Calculated properties

amorphous indium gallium oxide with an atomic In:Ga ratio of 1:2, In atom (bonded to 5 O; to 6 O without the defect; 3.47 Å from the defect) at interstitial H (charge -1; as a hydroxyl; nearest metals Ga at 2.3 Å, Ga at 2.5 Å, Ga at 2.5 Å, Ga at 2.6 Å and In at 3.0 Å) / LAK on r2SCAN geometries (remark: such values missed their lab check, which had only other elements; a learned potential made the glass; metals trap two of the electrons, and in HSE06 such forms are almost never as stable as charge +1; includes a lasting rearrangement of the glass) / quadrupole coupling C_Q of ¹¹⁵In: -117 MHz
monoclinic HfO₂ in P2₁/c, Sn_Hf-Sn_Hf pair, charge -1, spin 1/2, about C1 symmetry, nucleus: Sn with 6 O at 2.06 to 2.43 Å, part of the defect and with the most spin / PBEsol on HSE06 geometries (remark: this charge is never the stable one; the isotropic part lacks core polarization) / isotropic ¹¹⁹Sn hyperfine coupling a: -21643 MHz / axial ¹¹⁹Sn hyperfine coupling b (A∥ = a + 2b): -61.8 MHz